Simulation summary

Task: estimate the r2SCAN result for NiInZrSe3 in P21/m.
Answer: net moment 0.00 μB/atom

Q: What does r2SCAN give for ScZrP2 in P4/mmm?
A: The volume is 18.6 Å³/atom.

Q: What does r2SCAN give for Ta<sub>3</sub>MnFe<sub>2</sub> in Cmmm, orthorhombic?
A: The site moments (Mn) is -0.05 μB.

Q: What does r2SCAN give for SrGa<sub>4</sub>Sn<sub>4</sub> in P4<sub>2</sub>/nmc, tetragonal?
A: The electrons per atom (filled shells, Sn 5p) is 2.4 and the band centre from the Fermi level (filled shells, Sn 5p) is -3.17 eV.

Task: estimate the r2SCAN result for Co2Ni5Pt4 in C2/m.
Answer: site moments (Co) 2.17 μB

Q: What does r2SCAN give for HfNiCu in I4mm, tetragonal?
A: The interband ε2 (0.5 eV) is 2.9, the interband ε2 (0.75 eV) is 13, the interband ε2 (1 eV) is 20, the interband ε2 (1.25 eV) is 12, the interband ε2 (1.5 eV) is 8.6 and the interband ε2 (2 eV) is 14.

Task: estimate the r2SCAN result for CuInGa in Pmmm.
Answer: field gradient Vzz (Cu) -0.91 ×10²¹ V/m², field gradient's asymmetry (Cu) 0.85, quadrupole coupling size (Cu) 4.84 MHz, highest NQR line (Cu) 2.69 MHz, field gradient Vzz (In) -3.20 ×10²¹ V/m² and field gradient's asymmetry (In) 0.42

Q: What does r2SCAN give for BaSrAgSn in F-43m, cubic?
A: The computed band gap is 0.00 eV.

Q: What does r2SCAN give for La3SnO6 in Cmc21?
A: The electrons per atom (filled shells, La 5d) is 1.1, the band centre from the Fermi level (filled shells, La 5d) is -4.66 eV, the electrons per atom (filled shells, La 4f) is 0.2, the band centre from the Fermi level (filled shells, La 4f) is -3.81 eV, the electrons per atom (filled shells, Sn 5s) is 1.1 and the band centre from the Fermi level (filled shells, Sn 5s) is -6.63 eV.

Task: estimate the r2SCAN result for Ti<sub>3</sub>PN<sub>2</sub> in P6<sub>3</sub>/mmc, hexagonal.
Answer: nearest neighbours (Ti–N) 2.11 Å and nearest neighbours (Ti–P) 2.49 Å

Task: estimate the r2SCAN result for Cu<sub>2</sub>Au<sub>3</sub>Zn<sub>4</sub> in C2/m, monoclinic.
Answer: permittivity at 633 nm (ε1) -13 and permittivity at 633 nm (ε2) 12

Task: estimate the r2SCAN+rVV10 result for Cs2Pd2UTe4 in C2/m.
Answer: nearest neighbours (Pd–Te) 2.67 Å, nearest neighbours (U–Te) 3.03 Å and nearest neighbours (Cs–Te) 3.72 Å

Task: estimate the r2SCAN+rVV10 result for W<sub>3</sub>Te<sub>4</sub> in R-3, rhombohedral.
Answer: mean Bader basin volume (W) 15.8 Å³ and mean Bader basin volume (Te) 33.1 Å³

Task: estimate the r2SCAN shifted to the HSE06 gap result for Cu<sub>2</sub>MgSiSe<sub>4</sub> in I-42m, tetragonal.
Answer: refractive index at 589 nm (across c) 2.82 and refractive index at 589 nm (along c) 2.93

Q: What does r2SCAN give for HfMn in Pm-3m, cubic?
A: The colour CIELAB (L*) is 64, the colour CIELAB (a*) is 6, the colour CIELAB (b*) is -4 and the colour CIELAB (C*) is 7.

Task: estimate the r2SCAN result for Hf<sub>4</sub>SbAs<sub>2</sub>P in P-6m2, hexagonal.
Answer: field gradient Vzz (Sb) -0.79 ×10²¹ V/m², field gradient's asymmetry (Sb) 0.00, quadrupole coupling size (Sb) 10.4 MHz, highest NQR line (Sb) 3.11 MHz, field gradient Vzz (As) 2.34 ×10²¹ V/m² and field gradient's asymmetry (As) 0.00